Calculated properties

When trigonal SnTi₂Al₂GeSiO₁₃ (#143) is calculated with r2SCAN, of the electrons alone, at long wavelengths, the linear birefringence is 0.175 and the refractive index n is 1.913. We ran r2SCAN on the (105) surface of Ta9Ir8AuGa2Ge7 (I-4m2) (remark: may be polar) and found that its E_surf is 2.42 J m⁻². When trigonal GaMoTa₉Mg (#158) is calculated with r2SCAN, the rigidity modulus is 76 GPa and the modulus of elasticity is 200 GPa. When the (100) tetragonal Ga₂ZnIr surface (#136) is calculated with r2SCAN, the E_surf is 1.32 J m⁻².